Formula & Space group & Method & Remark & Result \\
\hline
tetragonal MgPb$_4$SSe$_4$ & #87 & DFT (PBEsol) & - & formation energy from the elements -0.66 eV atom⁻¹ \\
monoclinic TiVPt$_2$Se$_8$ & #10 & rVV10 & - & V/N 22.2 A^3/atom \\
rhombohedral SrHfS$_3$ & #148 & HSE12 & - & theoretical energy band gap 3.70 eV \\
monoclinic Ni$_3$CoSn$_3$ & #8 & DFT (PBEsol) & - & formation energy from the elements -0.07 eV atom⁻¹ \\
Ba2CuGe2O7 & P-421m & HSE06 hybrid DFT & - & max. atomic spin moment m$_s$ 0.770 μ_B \\
monoclinic SnWSe$_4$ & #12 & HSE06 hybrid DFT & doubtful: it includes the strain energy of another functional's geometry & formation energy from the elements -0.26 eV atom⁻¹ \\
PtCo3Ag3Cu & P-4m2 & DFT (PBEsol) & - & theoretical density 11.67 g/cm^3; mean nearest-neighbor separation 2.583 Å; a-axis length 3.844 Å; c-axis length 7.309 Å; average of the 12 shortest interatomic distances from the Pt site 2.749 Å \\
tetragonal V$_2$RhCo & #123 & DFT (PBEsol) & - & elastic stiffness c13 204.2 GPa; elastic stiffness c33 371.9 GPa; elastic stiffness c44 125.4 GPa; isotropic Poisson ratio (VRH) 0.346; polycrystalline P-wave velocity 6.428 km s⁻¹; shear sound speed (polycrystalline) 3.123 km s⁻¹ \\